Within a learned potential, quasi-harmonic to first order, on a structure that the potential relaxed and DFT didn't, NiSi₃P₄ (space group No. 121) is found to have a direction-averaged linear CTE at room temperature (MLIP) of 3.9 ppm/°C, a MLIP-predicted mean CLTE, 300 K to 1000 K of 5.1 ppm/°C, an average Grüneisen parameter at room temperature from a machine-learning potential of 0.72, a thermal pressure coefficient at room temperature from a machine-learning potential of 1.39 MPa/K, an α_a(300 K) from a machine-learned interatomic potential of 4.0 ppm/°C and a coefficient of thermal expansion in the b direction at room temperature calculated with a machine learning interatomic potential of 4.0 ppm/°C.
Within G0W0@r²SCAN, B1 CsF is found to have a lowest direct E_g^QP (G0W0 from r2SCAN) of 9.45 eV and a ΔE_g (direct minus fundamental, G0W0 from r²SCAN) of 0.39 eV.